DFT results

[SOGGA11-X] AgAuSiSSe2 in P2_1 (remark: doubtful: the cells may differ in a second way, such as a distortion that only some of them made, so their differences needn't come from the stated change): extinction coefficient at 589 nm = 0.000
[GGA-PBEsol] Zr4Ru in R-3m (remark: doubtful: two programs disagree under PBEsol): extinction coefficient at 589 nm = 3.666
[r²SCAN] In5GaAs3Sb3 in Pmm2 (remark: doubtful): extinction coefficient at 589 nm = 1.200
[GGA-PBEsol] cinnabar cadmium telluride (remark: doubtful): extinction coefficient at 589 nm = 0.499
[HSE06+D3] Bi3SbSe2Te4 in Pm (remark: doubtful): extinction coefficient at 589 nm = 1.966
[TASK] AgGaSO in Pc, P1 site ordering, fraction of unlike pairs = 50% (remark: doubtful): extinction coefficient at 589 nm = 0.044
[r2SCAN+D3(BJ)] SbAs3Se2Te4 in Pm (remark: doubtful): extinction coefficient at 589 nm = 5.113
[GGA-PBEsol] CuMoF6 in R-3 (remark: doubtful): extinction coefficient at 589 nm = 0.286, extinction coefficient at 193 nm = 0.695
[r²SCAN] RuIrCo in Pmm2 (remark: doubtful: two programs disagree under PBEsol): extinction coefficient at 589 nm = 5.746, extinction coefficient at 193 nm = 2.174
[GGA-PBEsol] Pt5Ru in Cmmm (remark: doubtful: two programs disagree under PBEsol): extinction coefficient at 589 nm = 5.298
[evGW0@r2SCAN] Tl4CdHgSi2Te8 in P-42m (remark: doubtful): extinction coefficient at 589 nm = 0.565
[HSE] Ga4AlP2As3 in Imm2, -2.4% biaxial strain in the (010) plane (remark: doubtful): extinction coefficient at 589 nm = 0.016
[RS-DDH] M'-lutetium tantalate in P2/c: extinction coefficient at 589 nm = 0.000
[DFT-LDA] Pb3CdSe4 in I4/mmm (remark: doubtful): extinction coefficient at 589 nm = 3.204
[GGA-PBEsol] W5Mo7 in P2/m, under biaxial strain of +2% in the (001) plane (remark: doubtful: two programs disagree under PBEsol): extinction coefficient at 589 nm = 3.777, extinction coefficient at 193 nm = 3.236
[MGGAC] As4Se2S3 in C2/c (remark: doubtful): extinction coefficient at 589 nm = 0.289